First-principles data

crystal & symmetry & case & theory & remark & computed smallest direct gap [eV] & measured \\
\hline
4H-SiC & P63mc & - & DFT-HSE06 & - & 4.437 & SiC (cubic, F-43m): smallest direct gap = 6.0 eV (300 K) \\
TlTaF$_{6}$ & R$\bar{3}$m & - & DFT-r2SCAN & - & 5.561 & - \\
LaTlSeTe & R3m & - & MVS & - & 2.309 & - \\
Nb$_{2}$O$_{3}$ & C2/c & (100) slab, slab thickness = 8.2 Å & HISS+SOC & doubtful & 0.402 & - \\
ordered TlBr$_{0.8}$I$_{0.2}$ & C2/m & (100) slab, slab thickness = 6.8 Å & DFT-r2SCAN & - & 2.653 & - \\
MgZn2N2 & P-3m1 & (10-11) surface, 12.8 Å film & PBEsol+U & - & 0.637 & - \\
K$_{2}$UO$_{4}$ & I4/mmm & - & HSEsol & - & 4.137 & - \\
K2W2O7 & P21/c & (010) surface, 13.7 Å film & DFT-HSE06 & - & 4.448 & - \\